First-principles data

| Crystal | Space group | Case | Theory | Remark | Result |
|---|---|---|---|---|---|
| AlH3(N(CH3)3) adsorbed on Mo(110) precovered with 5.3 Br per nm² | - | 1.12 nm² cell | r2SCAN+rVV10//rev-vdW-DF2 | the same calculation in rev-vdW-DF2 missed its lab check on clean surfaces; the layer rearranges into a higher form than its reference, and a lower one may exist; it may split as it lands | adsorption energy (negative if bound) -3.27 eV |
| copper | No. 225 | pair of substitutional F and S atoms on the Cu sublattice, 108-site supercell, 3.74 Å apart, on lattice sites 4.37 Å apart, sharing 2 host neighbours | DFT (r2SCAN) | - | change in the relaxation volume on pairing 0.8 Å³; largest displacement of a host atom 0.11 Å; Bader charge of F -0.75 e; shortest F-Cu distance 2.17 Å; displacement of F off the lattice site 0.54 Å; Bader charge of S -0.75 e |
| diamond cubic silicon | - | pair made of Sn at a substitutional site and N at a substitutional site (SnSi–NSi), charge 0, spin 1/2, about C3v symmetry, nucleus: Si with 4 Si at 2.34 to 2.36 Å, 3.94 Å from the atom with the most spin, mean of 3 alike | PBEsol on HSE06 geometries | - | net spin on the atom (in its Voronoi cell) 0.024 electrons |
| gas-phase reaction Ba(OMe)2 → BaH(OMe) + HCHO | - | - | ωB97M(2)//PBE0-D3(BJ) | not checked against measurements | reaction enthalpy at 298 K 252.0 kJ/mol |
| gaseous ScCl | - | name: scandium monochloride | CCSD(T)//ωB97X-D3(BJ) | not checked against measurements | anion vertical detachment energy 1.38 eV |
| clean (0001) facet of Ru | - | reaction HfCpCl3 → Hf(C5H5)Cl2* + Cl* (HfCpCl3 = trichloro(cyclopentadienyl)hafnium) at a full inhibitor layer of acetylacetone (enol) (bound by Hacac → C5H7O2* + ½ H2; 2.5 per nm²), less one molecule per cell,, 1.57 nm² cell, gas at 10 Pa | transition-state theory on r2SCAN+rVV10 | not checked against measurements; an unconfirmed saddle; the inhibitors move aside, over an unknown barrier; the product can fall back, so it assumes a further step that takes 1 s; with estimated vibrations | log10 of the net rate per site in s⁻¹, ignoring competing reactions (150 °C) 4.1; log10 of the net rate per site in s⁻¹, ignoring competing reactions (250 °C) 3.6; log10 of the net rate per site in s⁻¹, ignoring competing reactions (350 °C) 0.9 |
| interstitial chlorine in amorphous indium gallium zinc oxide (In:Ga:Zn = 2:1:1) | - | at a site where it rests at charge -1 as a chloride ion, with Cl bonded to In at 2.62 Å, In at 2.65 Å, In at 2.77 Å, In at 2.96 Å, In at 2.97 Å, Fermi level at the conduction band minimum, against ½Cl2 | HSE06 (relaxed in HSE06) | a learned potential made the glass; not checked against measurements; one site in one model | formation energy (charge -1) -0.15 eV |
| amorphous mixed oxide of indium, gallium and zinc in the atomic proportions 1:4:1 | - | In atom (with a share of the trapped electrons; neighbours O at 2.13, 2.17, 2.20 and 2.63 Å; nearest metal In at 2.92 Å; 4.36 Å from the defect) at interstitial H (charge -1; as a hydroxyl; nearest metals Ga at 2.4 Å, Zn at 2.6 Å, In at 2.8 Å, In at 2.9 Å and Ga at 3.2 Å) | DFT (r2SCAN) | a learned potential made the glass; metals trap two of the electrons, and in HSE06 such forms are almost never as stable as charge +1 | gain of s electrons in the atom's sphere (relative to the same atom without the defect) 0.18 |